DD-PBE0 on HSE06 geometries run on hexagonal lanthanum oxide, Co on the La site (Co_La), charge -2, spin 1, about C1 symmetry, nucleus: La with 7 O at 2.36 to 2.80 Å, 4.02 Å from the atom with the most spin, mean of 2 alike (remark: hardly checked against measurements for such a metal; the isotropic part lacks core polarization) finished: ¹³⁹La Fermi contact hyperfine coupling = 3.59 MHz, lanthanum-139 axial hyperfine parameter b (with A∥ = a + 2b) = 0.46 MHz